First-principles data

compound, space group, case, functional, remark, result
gas-phase dissociative electron attachment e⁻ + SnCl2(OMe) → SnCl2⁻ + OCH3, -, -, B2GP-PLYP-D3(BJ)//ωB97X-D3(BJ), not checked against measurements, thermochemical reaction threshold ΔE(0 K) -0.28 eV
alpha-MoSi2, -, "(100) top surface, current along [010], single crystal with fully diffuse surfaces", r2SCAN + a Boltzmann size-effect model, not checked against measurements; its bulk resistivity comes from a calculation that missed its lab check, "ρ_film (5 nm, 295 K) 63.6 micro-ohm cm; ρ_film (10 nm, 295 K) 44.9 micro-ohm cm; ρ_film (20 nm, 295 K) 33.3 micro-ohm cm"
β-SiC, -, "Ga_C, charge -1, no free-carrier scattering", HSE06 (partly with r2SCAN force constants) + T-matrix and Boltzmann transport, "the same calculation in r2SCAN missed its lab check on dopants that give free carriers; the defect's scattering is probably a little low; may not be converged in the phonon mesh; rough, as it's largely extrapolated to long waves", phononic thermal conductivity at room temperature with 1 × 10²¹ defects per cubic centimetre 82.4 W/(m·K)
low-density a-InGaZnO4 (ρ = 5.24 g/cm³), -, "O atom (bonded to 1 Ga and 2 Zn; 3.78 Å from the defect) at an O vacancy (charge +2; the missing O was bonded to 2 Ga and 1 Zn; nearest metals Ga at 2.2 Å, Zn at 2.3 Å, Ga at 2.6 Å, Zn at 3.0 Å and Ga at 3.3 Å)", r2SCAN, such values missed their lab check; a learned potential made the glass; the structure isn't a minimum in HSE06; includes a lasting rearrangement of the glass, NQCC C_Q for ¹⁷O 5.62 MHz; EFG tensor asymmetry 0.11
amorphous ZrO2, -, "reaction Zr-O + H2 → Zr-H + H-O of one molecule with one Zr-O bond, at one 2.02 Å bond picked as typical, with the attacked Zr bonded to 7 O, and the leaving O to 3 Zr at angles of 107° and 145° to the bond", rev-vdW-DF2 on r2SCAN+rVV10 geometries, the same calculation in r2SCAN+rVV10 missed its lab check on reaction energies; a learned potential made the glass; other bonds change too; the search is unsure in glasses with a metal; the attacked bond doesn't fully break, "energy of reaction from the separated gas molecule and glass, negative when energetically favored 1.34 eV"
"one Ir atom on free-standing pristine monolayer 1H-WSe2, at 2% biaxial tension", -, -, r2SCAN+rVV10, this method missed its lab check, "binding energy at the most stable site, relative to the free atom (positive = bound) 3.58 eV; most favourable site energy per Ir atom relative to bulk Ir 4.00 eV"
dissociation of CH3CHC* into CH2CHC* and H* on N-terminated ε-TaN(10-11), -, -, optB88-vdW//rev-vdW-DF2, the same calculation in rev-vdW-DF2 missed its lab check, "E_TS − E_IS, with the adsorbed reactant as initial state 0.73 eV"
amorphous In-Ga-Zn-O (In:Ga:Zn = 3:1:1), -, "O atom (neighbours Ga at 1.80 Å (which has 4 O), Zn at 1.94 Å (4 O), In at 2.12 Å (5 O); 2.45 Å from the defect) at interstitial H (charge -1; as H on metal; nearest metals Ga at 1.6 Å, Ga at 2.1 Å, Ga at 3.1 Å, In at 3.2 Å and In at 3.2 Å)", LAK ΔSCF on r2SCAN geometries, "not checked against measurements; a learned potential made the glass; usually not the lowest form at this charge; without the cell's charged background, about 0.2 eV higher per unit of positive charge", ΔE_B(O 1s) with respect to the pristine-film O average -0.50 eV
Ta2O5 in non-crystalline form, -, "reaction Ta-O + HF → Ta-F + H-O of one molecule with one Ta-O bond, at one 2.01 Å bond picked for a low transition state, with the attacked Ta bonded to 5 O, and the leaving O to 3 Ta at angles of 100° and 141° to the bond", r2SCAN on r2SCAN+rVV10 geometries, not checked against measurements; a learned potential made the glass; the search is unsure in glasses with a metal, pre-reaction complex (PRC) formation energy from the free gas molecule and the empty glass host -0.49 eV
GeH4 on a-Si3N4 with 4.3 NH2 and 4.3 NH per nm², -, "coverage 0.86 per nm², intact", r2SCAN+rVV10, "one small patch, and a learned potential made the glass; the surface is metastable, as it has a lower form", "min. nonbonded d(Ge···N), Ge in adsorbate, N in surface 3.11 angstrom; largest adsorption-induced change in Ge-H bond length 0.019 angstrom"
reaction Ru(EtCp)(dmpd)* → Ru(cyclo[C(CHCH3)CHCHCHCH])(dmpd)* + H* on Ru(0001) precovered with 0.6 (EtCp) per nm², -, "1.59 nm² cell, dmpd: 2,4-dimethylpentadienyl", rev-vdW-DF2, -, "stretched C-H bond length in the TS geometry (bond breaking) 1.42 angstrom; ν‡ (magnitude of the imaginary frequency, fixed slab) 791 cm-1; net adsorbate charge at the transition state from Bader analysis -0.15 e; ZPE difference between transition state and initial state -0.15 eV"
the aqueous cleavage of the Ge-O bond of GeH3-OH by HF with H3O⁺, -, "3 further explicit waters, etchant at 1 mol/L, its parts already together, associative path", ωB97M-V/SMD//B3LYP-D4, "this method missed its lab check; in ωB97M-V/SMD it lies below a neighboring minimum, so is no barrier from that side", "Gibbs energy of activation for TS1 measured from the separated reactants (Ge-F formation and H transfer, 25 °C) 11.1 kJ mol⁻¹"
an O vacancy in amorphous Ga2O3, -, 180-atom sample no. 8, DD-PBE0, a learned potential made the glass; not checked against measurements, "E_m (long-range, from the deepest site), q = +2 1.41 eV"
"hydroxylated α-Al2O3 substrate, (0001) face, bridging OH site density 15.3 nm⁻²", -, "reaction O-H* + O-Si(SiCl3)Cl2* → (O)2Si(SiCl3)Cl* + HCl (later ligand exchange; following O-H* + Si2Cl6 → O-Si(SiCl3)Cl2* + HCl; the grafted Si is bonded to one O and two OH of the surface; SiCl3 = trichlorosilyl), 1.37 nm² cell", RPBE//r2SCAN+rVV10, r2SCAN+rVV10 missed its lab check on barriers; a lower path may exist; other bonds change too; the products lie above the transition state; the saddle covers only part of the step, "activation energy 0.30 eV; overall activation energy, largest rise from any state to a later one, with desorption included 0.37 eV"
AlOs, No. 221, C_i, PBEsol, not checked against measurements, "E_f − E_f,min for C sites, Os-rich limit bounded by zero native defect formation energy 0.00 eV; E_f − E_f,min for C sites, Al-rich limit bounded by zero native defect formation energy 0.00 eV; relative formation energy of C (most stable site = 0) at chemical potentials midway between the two limits 0.00 eV"
Mo, No. 229, Si_Mo, PBEsol on r2SCAN geometries, not checked against measurements, Si defect formation energy (reference: elemental bulk Si) -0.77 eV
HfO2 on the Ga-terminated GaAs(001) surface, -, "model's 2 Ga atoms bonded to two As, one H and one O in the GaAs in a stack", PBEsol on HSE06 geometries, atoms' shifts narrowly missed their lab check; one small model of the interface, "avg. initial-state Ga 2p CLS vs. mean BE in the GaAs interior -0.56 eV; minimum Ga 2p binding-energy shift in the initial-state approximation, referenced to the mean line inside the GaAs -0.64 eV; maximum initial-state chemical shift of the Ga 2p binding energy from its average inside the GaAs -0.47 eV"
amorphous In-Ga-Zn-O (In:Ga:Zn = 5:1:3), -, "O atom (of a hydroxyl; neighbours In at 2.21 Å (which has 6 O), In at 2.25 Å (5 O), In at 2.37 Å (6 O); H at 1.000 Å; 1.0 Å from the defect) at interstitial H (charge +1; as a hydroxyl; nearest metals Zn at 2.3 Å, In at 2.6 Å, In at 2.7 Å, In at 2.8 Å and In at 2.9 Å)", r2SCAN ΔSCF, "a learned potential made the glass; without the cell's charged background, about 0.2 eV higher per unit of positive charge", ΔE_B(O 1s) with respect to the pristine-film O average 0.88 eV
pair of neutral Ta and Au atoms in vacuum, -, "lowest electronic state found, classical scattering by the repulsive part of the potential, by centre-of-mass energy", scalar-relativistic LDA, not checked against measurements, diffusion cross section at 100 eV 5.36 Å²; diffusion cross section at 300 eV 3.63 Å²; diffusion cross section at 1000 eV 2.20 Å²; diffusion cross section at 3000 eV 1.30 Å²
one Cu atom filling a single Ta vacancy 1.3 Å beneath the Al-terminated (110) facet of Al3Ta, -, Cu relaxes off the site, BEEF-vdW on rescaled rev-vdW-DF2 geometries, the same calculation in rev-vdW-DF2 missed its lab check on pure metals, substitution energy of Cu for Ta relative to bulk Cu and bulk Ta 1.41 eV; segregation energy relative to the equivalent site 4.0 Å below the surface (negative if this site is favored) -0.11 eV
monoclinic (P21/c) ZrO2 with Sc on 6.25% of the cation sites and compensating vacancies on 1.56% of the O sites, -, "clamped to the polar phase's (001) plane at +2% biaxial strain, in its own lowest orientation, one quasi-random Zr30Sc2O63 cell", r2SCAN+rVV10, -, mean Z* of Sc 3.90 e; mean Z* of Zr 5.27 e; mean Z* of O -2.63 e
gas-phase dissociative electron attachment e⁻ + SbH2(OiPr) → SbH2 + OiPr⁻, -, -, ωB97M-V//ωB97X-D3(BJ), not checked against measurements, thermochemical reaction threshold ΔE(0 K) 1.00 eV
NH on NH-precovered Ir(211) (precoverage 9.1 nm⁻²), -, 1.09 nm² cell, optB88-vdW//rev-vdW-DF2, the same calculation in rev-vdW-DF2 missed its lab check on clean surfaces, formation energy relative to NH3(g) and H2(g) 0.79 eV; shift in adsorption energy vs. the clean surface (positive if weaker) 1.21 eV
gaseous Ni(PF3), -, name: (trifluorophosphine)nickel, ωB97M-V without VV10//ωB97X-D3(BJ), -, molecular dipole moment 3.70 D
α-quartz SiO2, -, "B_i, charge +2, spin 1/2, about C1 symmetry, nucleus: Si with 4 O at 1.56 to 1.71 Å and 1 B at 2.33 Å, 2.33 Å from the atom with the most spin", PBEsol on HSE06 geometries, this charge is never the stable one; the isotropic part lacks core polarization, isotropic part of the ²⁹Si hyperfine tensor -16.6 MHz; anisotropic ²⁹Si hyperfine constant b (A∥ = a + 2b) -0.48 MHz
a 5-atom Co cluster on bare RuO2(110), -, "lowest form found, unreacted with the surface", PBEsol, the same calculation in r2SCAN+rVV10 missed its lab check; the slab's magnetism may be an artefact, "energy per atom to break the cluster up completely into isolated adatoms on the surface 0.73 eV; reaction energy for cluster(N) → cluster(N−1) + isolated adatom, all adsorbed 1.02 eV; energy per atom above the bulk-metal reference 1.06 eV; binding energy per atom relative to free atoms (positive = bound) 4.76 eV"
wurtzite ZnO with 16.7% Li and 16.7% Sc on the cation sublattice, -, "stress-free, one quasi-random Zn32Li8Sc8O48 cell", PBEsol, not checked against measurements, "κ_⊥ (static, perpendicular to c, fixed strain) 9.70; static dielectric tensor component ε_33 at fixed strain 14.94"
substrate-free film of 4 cation layers cut parallel to (10-10) from a wurtzite-type AlN crystal (P63mc), -, bare, r2SCAN+rVV10, not checked against measurements; the k-mesh can miss a band edge, average ionization potential of the two surfaces 5.84 eV; EA (average of both surfaces) 2.73 eV; computed bandgap (counting any surface states) 3.12 eV
aqueous cleavage of the Si-O bond of Si(CH3)3-OSi(OH)3 (a cluster model of a silylated oxide or low-k film) by water (helped by acetic acid), -, "3 further explicit waters, etchant at 1 mol/L, direct path with no adduct", ωB97M-V/C-PCM//B3LYP-D4, this method missed its lab check; the change with temperature is unreliable, per-bond log10 TST rate (rate in s⁻¹) for 1 M etchant at T = 80 °C -3.1
Hf adatom on free-standing DV-graphene, -, -, HSE06+rVV10 on r2SCAN+rVV10 geometries, the same calculation in r2SCAN+rVV10 missed its lab check, "binding energy at the most stable site, relative to the free atom (positive = bound) 8.76 eV; saddle-point energy for permeation relative to the free atom -6.65 eV; ΔE_min (ref. adatom on pristine sheet) -7.14 eV; transition-state energy of through-layer migration, adatom on the pristine layer as reference -5.03 eV"
tetragonal (P42/nmc) ZrO2 with Nd on 6.25% of the cation sites and compensating vacancies on 1.56% of the O sites, -, "stress-free, one quasi-random Zr30Nd2O63 cell", PBEsol, not checked against measurements, smallest pseudocubic lattice constant 5.100 angstrom; median of the three pseudocubic lattice parameters 5.118 angstrom; longest pseudocubic lattice parameter 5.164 angstrom
CH(CH3)CH2CH2CH2CH2 ring adsorbed on Hf/N-terminated HfN(100), -, -, r2SCAN+rVV10//rev-vdW-DF2, the same calculation in rev-vdW-DF2 missed its lab check; the program warned about an electronic state, chemisorption or physisorption energy (negative if bound) -0.70 eV; formation energy relative to CH4(g) and H2(g) 3.85 eV